Computed values

CaMg₄SnBi₂ (P6₃/mmc) by r2SCAN -> max. principal κ_L (300 K, BTE, r2SCAN) 3.35 W/mK
Ba2VN3 (Cmce) by r2SCAN -> calculated density 5.51 g cm⁻³, energy relative to competing phases -181 meV per atom, cohesive energy of the solid 5.14 eV per atom
K₂GeTe₄ (Pnma) by r2SCAN -> compression modulus 15 GPa
Ta₄CoSi (P4/nbm) by r2SCAN, intrinsic part, bands filled at 300 K (remark: without its moments) -> r2SCAN spin Hall conductivity with spin polarization parallel to the spin current 170 ħ/e S/cm, σ_SH (r2SCAN) -323 ħ/e S/cm